Computed values

AlAsO3 (space group R-3); PBE0; optical dielectric constant: 2.78; lowest optical phonon frequency ω_opt(Γ): 191 cm⁻¹; maximum phonon frequency ω_max at Γ (with NAC): 868 cm⁻¹